Calculated properties

Th2SiGeO8 (space group I-4m2, no. 119) by MACE-MPA-0 (machine-learned potential) → bulk modulus K 152 GPa
half-Heusler TiPtSn, vanadium at the Ti position, 1 in every 8 substituted by PBEsol → energy of substitution 1.84 eV